Cs2AlH5 in P4/mmm was studied in r2SCAN meta-GGA, where its mass density equals 3.11 g/cm^3, its formation energy ΔE$_{cp}$ relative to the most competing phases equals 9 meV atom⁻¹ and its atomization energy per atom equals 2.40 eV/atom.

KY2PS2 in P-3m1 was studied in r2SCAN meta-GGA, where its mass density equals 3.46 g/cm^3, its formation energy ΔE$_{cp}$ relative to the most competing phases equals 6 meV atom⁻¹ and its atomization energy per atom equals 5.14 eV/atom.

Within r2SCAN meta-GGA, Ca2ScSi2 in P4/mbm is found to have a mass density of 2.52 g/cm^3, a formation energy ΔE$_{cp}$ relative to the most competing phases of 131 meV atom⁻¹, an atomization energy per atom of 4.05 eV/atom and a density of states at the Fermi energy of 0.04 per eV per atom.

ZrTcSb in F-43m was studied in r2SCAN meta-GGA, where its mass density equals 7.99 g/cm^3, its formation energy ΔE$_{cp}$ relative to the most competing phases equals 308 meV atom⁻¹, its atomization energy per atom equals 5.07 eV/atom and its density of states at the Fermi energy equals 1.54 per eV per atom.

copper gallium ditelluride in P-42c was studied in r²SCAN+rVV10, where its mass density equals 6.00 g/cm^3, its formation energy ΔE$_{cp}$ relative to the most competing phases equals -17 meV atom⁻¹ and its atomization energy per atom equals 3.36 eV/atom. In experiments on CuGaTe2 (I-42d), the cohesive energy is 3.239 eV per atom (heat of atomization). In experiments on CuGaTe2 (chalcopyrite, I-42d), the density is 5.95 g/cm³ (298 K).

Within r2SCAN meta-GGA, Hf2TaAgCd in I4mm is found to have a mass density of 12.77 g/cm^3, a formation energy ΔE$_{cp}$ relative to the most competing phases of 72 meV atom⁻¹, an atomization energy per atom of 4.95 eV/atom and a density of states at the Fermi energy of 0.79 per eV per atom.

barium carbodiimide in Immm was studied in r²SCAN+rVV10, where its mass density equals 3.93 g/cm^3, its formation energy ΔE$_{cp}$ relative to the most competing phases equals 33 meV atom⁻¹ and its atomization energy per atom equals 5.84 eV/atom. Experiment gives BaCN2 (orthorhombic, Pn21a or Pnma) a density of 3.11 g/cm³ (single crystal, X-ray density, X-ray diffraction).

NbS$_{2}$Br$_{2}$ in P-1 was studied in r²SCAN+D4, where its mass density equals 4.23 g/cm^3 and its formation energy ΔE$_{cp}$ relative to the most competing phases equals -47 meV atom⁻¹.

LuIn2Al in P4/mmm was studied in r2SCAN meta-GGA, where its mass density equals 8.23 g/cm^3, its atomization energy per atom equals 3.55 eV/atom and its density of states at the Fermi energy equals 0.451 per eV per atom.

Within r2SCAN meta-GGA, Ir2ZnGe in Fm-3m is found to have a mass density of 15.72 g/cm^3, a formation energy ΔE$_{cp}$ relative to the most competing phases of 90 meV atom⁻¹, an atomization energy per atom of 5.08 eV/atom and a density of states at the Fermi energy of 0.30 per eV per atom.

Rb$_{2}$AuCl in P4/mmm was studied in r2SCAN meta-GGA, where its mass density equals 5.11 g/cm^3, its formation energy ΔE$_{cp}$ relative to the most competing phases equals 50 meV atom⁻¹ and its atomization energy per atom equals 2.78 eV/atom.

Within r²SCAN+rVV10, Zn2PCl in Pmc21 is found to have a mass density of 3.83 g/cm^3, a formation energy ΔE$_{cp}$ relative to the most competing phases of 18 meV atom⁻¹ and an atomization energy per atom of 2.73 eV/atom.

Sc4CS3 in R-3m was studied in r2SCAN meta-GGA, where its mass density equals 3.63 g/cm^3, its formation energy ΔE$_{cp}$ relative to the most competing phases equals 43 meV atom⁻¹ and its density of states at the Fermi energy equals 0.30 per eV per atom.

Within r2SCAN meta-GGA, rock-salt stannous sulfide is found to have a mass density of 5.10 g/cm^3, an atomization energy per atom of 3.50 eV/atom and a density of states at the Fermi energy of 0.013 per eV per atom. Experiment gives SnS (Pnma) a cohesive energy of 682 kJ/mol (heats of formation). Experiment gives SnS (orthorhombic, Pnma) a density of 5.08 g/cm³.

lithium metaphosphate in Ama2 was studied in r²SCAN+rVV10, where its mass density equals 2.08 g/cm^3, its formation energy ΔE$_{cp}$ relative to the most competing phases equals 33 meV atom⁻¹ and its atomization energy per atom equals 5.20 eV/atom. Experimentally, LiPO3 (phase not stated) has a density of 2.461 g/cm³.

Sr$_{2}$AgAu in Amm2 was studied in r2SCAN meta-GGA, where its mass density equals 6.56 g/cm^3, its formation energy ΔE$_{cp}$ relative to the most competing phases equals -1 meV atom⁻¹ and its density of states at the Fermi energy equals 0.62 per eV per atom.